Computed values

formula; space group; system; functional; ΔE_sub [eV]
Ag2VAsO6; No. 2; phosphorus substitutional on arsenic, site fraction 1/4; DFT (PBEsol); -3.75